Calculated properties

crystal	system	theory	remark	transition level above valence band of amorphous HfO2 (+3/+1) [eV]
O-deficient site (V_O) with added H close to the a-HfO2/a-SiO2 interface	distance from interface 1 into the amorphous SiO2: 5.5 Å	HSE06	one site in one model; the passivant doesn't stay bonded at the defect; this method missed its lab check	0.71